- Ca₅ZnO₆ in #12, bismuth substitutional on zinc, site fraction 1/4: HSE06 substitution energy E_sub 3.74 eV
- Cu₂ZnSnS₄ (copper zinc tin sulfide) in #121, rhodium substitutional on tin, site fraction 1/5: PET-OMat-S (machine-learned potential) substitution energy E_sub 1.28 eV
- Cd₃HgS₂Se₂ in #160, gallium substitutional on mercury, site fraction 1/4: PBEsol (remark: doubtful) substitution energy E_sub -0.45 eV
- W in Pm-3n, La substituting for W (14-fold site), 1 in 32: PET-OMat-S (machine-learned potential) substitution energy E_sub 4.06 eV